Calculated properties

Crystal; Space group; Functional; Result
Zn3Ni12Mo; P4/mmm, tetragonal; r²SCAN; "mean Bader atomic volume of molybdenum 12.5 Å³; mean Bader atomic volume of nickel 11.2 Å³; mean Bader atomic volume of zinc 10.5 Å³"
Bi3AsSe3; P21/m; r2SCAN+rVV10; stiffness coefficient c46 5.5 GPa
Zn4Cu5Te3O18; C2/c, monoclinic; HSE; "maximum absolute local magnetic moment on Cu (atomic-sphere integration) 0.78 Bohr magnetons; maximum absolute local magnetic moment on O (atomic-sphere integration) 0.11 Bohr magnetons"
TiI2Cl; Amm2, orthorhombic; r2SCAN+U+rVV10; "conduction-band density-of-states effective mass 11 mₑ; effective density of states in the conduction band at 300 K 9e+20 per cm³; energy difference from the first conduction band to the next with the same spin 0.00 eV; hole mass 3.5 mₑ; hole DOS effective mass 4.8 mₑ; Nv at 300 K 2.6e+20 per cm³"
C6H4O2NCl; P-1, triclinic; r2SCAN+rVV10; "n(C 2p) per atom summed over filled states 2.6; band center ε_2p − E_VBM of occupied C states -5.00 eV; n(H 1s) per atom summed over filled states 0.6; band center ε_1s − E_VBM of occupied H states -5.85 eV; n(O 2p) per atom summed over filled states 4.7; band center ε_2p − E_VBM of occupied O states -3.20 eV"
InAsSe3; C2/m, monoclinic; HSE; computed Eg 0.88 eV
PtNb6Sb; Pm-3, cubic; r²SCAN; bandgap calculated with spin–orbit coupling (SOC) 0.00 eV
IrCrV2N; P4/mmm, tetragonal; r²SCAN; total magnetic moment per atom 0.04 μB/atom